First-principles data

formula & space group & case & theory & remark & result \\
\hline
hafnium tin oxide (HfSnO4) & Cmmm & neutral vacant Sn site & DFT (r2SCAN) & - & change of the net moment by a vacancy 2 μB \\
cobalt triphosphide & Im-3 & Ag at an interstitial site & DFT (r2SCAN) & - & binding energy of one added Ag atom -1.97 eV; volume that one added Ag atom takes up 6.1 Å³; change of the cell's net moment with one Ag atom added 0.00 μB \\
HfTaB2 & Amm2 & - & DFT (r2SCAN) & - & density 13.18 g/cm³; energy above competing phases 10 meV/atom; cohesive energy 7.51 eV/atom; states at Fermi level 0.30 per eV per atom \\
Cd2B2O5 & P-1 & - & hybrid DFT (HSE06) & - & computed least direct gap 4.38 eV; computed band gap with spin-orbit coupling 4.35 eV \\
orthorhombic Cu8SiS6 & - & - & hybrid DFT (HSE06) & - & net magnetic moment 0.0 μB per atom \\
Hf-Ta-Al compound Hf2Ta2Al3 & P6/mmm & - & DFT (r2SCAN) & - & mean energy of a set of vacancies 2.52 eV \\
calcium iron phosphide (CaFe2P2) & I4/mmm & - & DFT-PBEsol & - & formation energy -1.0 eV per atom \\
yttrium hafnium nitride (YHf2N3) & P-3m1 & (0001) surface & DFT (r2SCAN) & - & work function 3.6 eV \\
PbAs2O6(10-12) surface & P-31m & - & DFT (r2SCAN) & - & surface energy 0.6 J/m² \\
Ag4CdGe2S7 & Cc & face: (0 1 0), atoms: as cut & a search for surface states (r²SCAN+rVV10) & - & computed part of the gap that surface states fill 0.17 eV; computed reach of filled surface states into the gap 0.02 eV; computed reach of empty surface states into the gap 0.15 eV \\
HfRuB2 & Pnma & (201) surface & DFT (r2SCAN) & - & surface energy 2.8 J/m² \\
hafnium zinc germanide (HfZn2Ge) & P4/mmm & (112) surface & DFT (r2SCAN) & - & work function 4.1 eV \\
niobium boride (NbB3) & C2/c & - & DFT-PBEsol & - & net magnetic moment 0.0 μB per atom \\
In31MoTe16S32(11-1) surface & Cm & - & r²SCAN+rVV10 & may be polar & surface energy 0.5 J/m² \\
magnesium zinc phosphide (Mg2ZnP2) & P3m1 & (10-11) surface & DFT (r2SCAN) & - & surface energy 0.6 J/m² \\
calcium manganese carbide (CaMnC) & P4/nmm & (001) surface & RPBE & - & adsorption energy of N by RPBE -1.35 eV \\
Gd3ScO6 & Ia-3 & - & DFT (r2SCAN) & - & largest atomic moment 6.85 μB; magnetisation 0.00 T; lead of parallel spins over the best other order -5.2 meV per magnetic atom \\
In4As3S & I-42m & neutral vacant In site & r²SCAN+rVV10 & - & change of the net moment by a vacancy 0.00 μB \\
Ti2Co3Sn & P-3m1 & (10-10) surface & DFT (r2SCAN) & - & work function 4.0 eV \\
barium lanthanum tantalum oxide (Ba2LaTaO6) & C2/m & - & DFT (r2SCAN) & - & volume 16 Å³ per atom \\
thallium scandium fluoride (TlScF6) & R-3 & - & r²SCAN+rVV10 & - & bulk modulus 27 GPa \\
cadmium tin antimonide (CdSnSb2) & I-42d & Sc incorporated on the Cd sublattice & a hydrogen-like model (on r²SCAN's band mass) & a hydrogen-like estimate & defect's donor level by HSE06, below the conduction-band bottom 0.00 eV; defect's deepest level by HSE06, from the nearer band edge 0.00 eV \\
antimony telluroiodide & P3m1 & - & r²SCAN+D4 & - & shear modulus 11.9 GPa; Young's modulus 29.8 GPa \\
Y2TeSe2 & Immm & - & r²SCAN+rVV10 & - & density 4.86 g/cm³; energy above competing phases 14 meV/atom; cohesive energy 5.33 eV/atom \\